First-principles data

The (10-11) surface of GaAl3O6 (R-3) (ending in GaO over O, from the bulk band edges) was studied in r2SCAN, where its E_vac − E_VBM equals 7.24 eV.

The (100) surface plane of CaC₂O₄ (calcium oxalate) (Pmna, #53) (outermost layer 2 O, subsurface C, from the bulk band edges) was studied in r2SCAN, where its E_vac − E_VBM equals 7.40 eV.

Within HSE06, CuBS₂(103) surface (I4̄2d, #122) (outermost layer S, subsurface B, from the bulk band edges) is found to have an E_vac − E_VBM of 6.75 eV.

The (010) surface of Ba5In4Te4S7 (Imm2) (ending in Te over In, from the bulk band edges) was studied in HSE06, where its E_vac − E_VBM equals 5.72 eV.

Within r2SCAN, CaBiVO₅(010) surface (Pbca, #61) (outermost layer Bi, subsurface O, from the bulk band edges) is found to have an E_vac − E_VBM of 5.88 eV.

Within r2SCAN, HfTeO₅(112̄) surface (C2/c, #15) (outermost layer 2 O, subsurface O, from the bulk band edges) is found to have an E_vac − E_VBM of 7.57 eV.

Within r2SCAN, α-praseodymium metaborate(010) surface (outermost layer 2 B, subsurface 2 O, from the bulk band edges) (remark: 4f levels left out) is found to have an E_vac − E_VBM of 7.48 eV.

Sr₃Lu₂O₆(103) surface (I4/mmm, #139) (outermost layer Sr, subsurface 2 O, from the bulk band edges) was studied in HSE06, where its E_vac − E_VBM equals 4.07 eV.

Within r2SCAN, CuGaSeS(110) surface (Cc, #9) (outermost layer Se, subsurface Ga, from the bulk band edges) is found to have an E_vac − E_VBM of 5.16 eV.

The (101) surface of LaRhS3 (Pnma) (ending in S over La, from the bulk band edges) was studied in r2SCAN, where its E_vac − E_VBM equals 5.34 eV.

The (100) surface plane of C₁₂H₁₄O₁₆Zn₃ (zinc citrate dihydrate) (P1̄, #2) (outermost layer ZnO, subsurface H, from the bulk band edges) was studied in r2SCAN+rVV10, where its E_vac − E_VBM equals 7.03 eV.

Ni₅O₆(110) surface (C2/m, #12) (outermost layer O, subsurface Ni, from the bulk band edges) was studied in HSE06, where its E_vac − E_VBM equals 6.81 eV.

SrMnF₆(112̄0) surface (R3̄m, #166) (outermost layer 2 F, subsurface SrMnF₂, from the bulk band edges) was studied in r2SCAN+U, where its E_vac − E_VBM equals 9.63 eV.

MnTi₂S₆(0001) surface (P3̄m1, #164) (outermost layer S, subsurface Ti, S, S and Mn, from the bulk band edges) was studied in r2SCAN+rVV10, where its E_vac − E_VBM equals 6.07 eV.

Al₂WO₆(101) surface (P4₂/mnm, #136) (outermost layer O, subsurface Al, O, O and W, from the bulk band edges) was studied in HSE06, where its E_vac − E_VBM equals 7.72 eV.

The (110) surface plane of ZnAl₂S₄ (zinc thioaluminate) (I4̄, #82) (outermost layer half a plane of AlS₂, subsurface ZnAlS₂, from the bulk band edges) was studied in HSE06, where its E_vac − E_VBM equals 7.98 eV.

The (210) surface plane of MgO (magnesium oxide) (outermost layer half a plane of MgO, subsurface MgO, from the bulk band edges) was studied in HSE06, where its E_vac − E_VBM equals 6.24 eV. In the lab, MgO (Fm-3m) shows an ionisation energy of 6.7 eV (MIES).

BiScMoO₆(112̄4) surface (P3̄1c, #163) (outermost layer O, subsurface O and BiScMoO₂, from the bulk band edges) was studied in r2SCAN, where its E_vac − E_VBM equals 6.18 eV.

The (001) surface of Mg2Si2AsP3 (C2) (ending in half a plane of As over Mg, from the bulk band edges) was studied in r2SCAN, where its E_vac − E_VBM equals 4.96 eV.

CaFe2O4-type BaDy₂S₄(001) surface (outermost layer S, subsurface BaS, from the bulk band edges) was studied in HSE06 (remark: 4f levels left out), where its E_vac − E_VBM equals 6.16 eV.

Within r2SCAN+U, InGaVF₆(0001) surface (P312, #149) (outermost layer half a plane of In, subsurface 3 F, from the bulk band edges) is found to have an E_vac − E_VBM of 4.34 eV.

Cd₃TeS₂(100) surface (Fdd2, #43) (outermost layer Cd, subsurface CdTeS₂, from the bulk band edges) was studied in r2SCAN+rVV10, where its E_vac − E_VBM equals 5.88 eV.

Within r2SCAN, the (010) surface of Mg2GaPN4 (Pmn21) (ending in 2 Mg over 2 N, from the bulk band edges) is found to have an E_vac − E_VBM of 4.50 eV.

Within r2SCAN, the (211) surface plane of Ta₂O₅ (tantalum pentoxide) (Pmma, #51) (outermost layer half a plane of O, subsurface half a plane of O, half a plane of O and O, from the bulk band edges) is found to have an E_vac − E_VBM of 8.64 eV.